Q: What does PBEsol (partly with r2SCAN force constants) + T-matrix and Boltzmann transport give for the point defect Mg_{Si} in 3C-silicon carbide (BTE-RTA, T = 300 K, q = -2, n_def = 1e20 cm⁻³, carrier-phonon scattering not included) (remark: the same calculation in r2SCAN missed its lab check on dopants that give free carriers; the defect's scattering is probably a little low; may not be converged in the phonon mesh)?
A: The cut-off frequency below which phonon modes account for 50% of the lattice heat conduction is 4.0 THz and the phonon mean free path at 50% cumulative thermal conductivity is 860 nm.